Compound & Symmetry & Functional & E_inv (r2SCAN, negative for inverted bands) [eV] \\
\hline
Sr-Hg-Sn compound Sr2HgSn & Fm-3m & r2SCAN with spin-orbit coupling & 0.01 \\
KBaBi & P63/mmc & r2SCAN with spin-orbit coupling & 0.28 \\
K-Au-Bi compound K2AuBi & P6_3/mmc & r2SCAN with spin-orbit coupling & -4.43 \\
MoGeAs & C2/m & r2SCAN with spin-orbit coupling & 0.13 \\